First-principles data

Sc₂VO₅ (I4̄) by HLE17 → highest spin moment of any atom 1.318 Bohr magnetons
Y4Sb3 (I-43d), In substituting for Sb, 1 in 12 by r²SCAN → a-axis lattice constant 9.216 Å, avg. dopant–NN distance (8 neighbors) 3.193 Å, change in cell volume per atom 0.415 %
LaPtPdIn, (10-10) film, t ≈ 8 Å, outermost La atoms replaced with Lu by r²SCAN → work function Φ 3.92 eV
K₃Ag₃Sb₂ (R3̄m) by GGA-PBEsol (remark: doubtful) → total (electronic + ionic) dielectric constant 14.4
Na₂MgH₄Se₂O₁₀ (P1̄), substitutional calcium on the sodium site, 1/4 substitution by SCAN+rVV10 → M_tot per cell 1 Bohr magnetons, highest spin moment of any atom 0.369 Bohr magnetons
Hf₅Si₄ (P6₃/mcm) by SevenNet-0 (machine-learned potential) → formation energy per atom -0.73 eV per atom
Rh₅PtAl₆ (C2/m) by HSE06 → mean density of states in a window of roughly ±0.4 eV centred on EF 0.238 states/eV per atom
Y₂RhPt₅ (Pbam) by LDA → mean density of states in a window of roughly ±0.4 eV centred on EF 0.798 states/eV per atom